DFT results

According to r2SCAN+rVV10, the tin zirconium selenide SnZrSe₄ (C2/m, No. 12) has a ΔEf of -0.94 eV per atom. At the r2SCAN level, the magnesium zirconium telluride MgZrTe₂ (P6₃/mmc, No. 194) shows a ΔEf of -0.94 eV per atom. According to LDA, chalcopyrite AgAlSe₂ (I4̄2d, No. 122) has a ΔEf of -0.57 eV per atom. At the r2SCAN level, HgPbZn₂S₃Se (Cm, No. 8) shows a ΔEf of -0.60 eV per atom. According to MACE-MPA-0 (machine-learned potential), TaMnRh6 (P4/mmm) has a ΔEf of -0.37 eV per atom. According to HSE06, the strontium gold antimonide Sr₄Au₃Sb (I4/mmm, No. 139) has a ΔEf of -0.79 eV per atom. At the PBEsol+D3(BJ) level, Ba₂ZnO₂Cl₂ (C2/m, No. 12) (remark: doubtful: it includes the strain energy of another functional's geometry) shows a ΔEf of -2.52 eV per atom. At the WC level, Sr4Ga2Ge2BiAs (Pm) (remark: doubtful: it includes the strain energy of another functional's geometry) shows a ΔEf of -0.66 eV per atom. At the SCAN level, Au6In2SnSb (P-6m2) (remark: doubtful: it includes the strain energy of another functional's geometry) shows a ΔEf of -0.04 eV per atom. According to LDA, the magnesium rhodium cobalt carbide MgRhCo₂C (P4/mmm, No. 123) (remark: doubtful: it includes the strain energy of another functional's geometry) has a ΔEf of -0.16 eV per atom. According to r2SCAN-L, V2Cu (P-3m1) (remark: doubtful: it includes the strain energy of another functional's geometry) has a ΔEf of 0.19 eV per atom. According to r2SCAN, Sr₂SiPtO₆ (I4/m, No. 87) has a ΔEf of -2.33 eV per atom. At the PBEsol level, the barium zirconium titanium oxide BaZrTiO₅ (C2/c, No. 15) shows a ΔEf of -3.32 eV per atom. At the HSE06 level, intermetallic MoRhCu₄ (F4̄3m, No. 216) (remark: doubtful: it includes the strain energy of another functional's geometry) shows a ΔEf of 0.20 eV per atom. According to HSE06, the lithium cadmium gallium selenide LiCd₂GaSe₄ (I4̄2m, No. 121) has a ΔEf of -0.90 eV per atom. According to LDA, CdSnZn2Te4 (I-4) (remark: doubtful: it includes the strain energy of another functional's geometry) has a ΔEf of -0.19 eV per atom.